Simulation summary

According to rev-vdW-DF2, PbZrO3 [P4mm] has a calculated smallest direct gap of 2.626 eV.

At the PBEsol level, akimotoite (MgSiO3) [R-3] (-3% biaxial strain in the (0001) plane, other dimensions held) shows a calculated smallest direct gap of 6.453 eV. In the lab, unstrained MgSiO3 (enstatite, Pbca) shows a band gap of 8.8 eV (300 K, normal-incidence specular reflectance).